| Crystal | Symmetry | Theory | Remark | κ$_e$ at room temperature (Wiedemann–Franz, PBEsol) [W/mK] | Pugh's ductility index (B/G) | Longitudinal speed of sound [km s⁻¹] | v$_t$ [km s⁻¹] | Average elastic wave velocity v$_m$ [km s⁻¹] | Characteristic Debye temperature Θ [K] | Minimum phonon thermal conductivity [W/mK] |
|---|---|---|---|---|---|---|---|---|---|---|
| MnPd$_4$ | No. 87 | r2SCAN meta-GGA | metallic, and in good metals electrons carry most of the heat | 28 | 3.08 | 4.71 | 2.24 | 2.52 | 305 | 0.84 |